- MoWRh4Cu2 (Cmmm): rVV10 mean density of states in a window of roughly ±0.4 eV centred on E_F 0.571 states/eV per atom